Calculated properties

When cubic Ca6Ge2NF in Fm-3m, no. 225 is calculated with r2SCAN meta-GGA, the K0 is 54 GPa.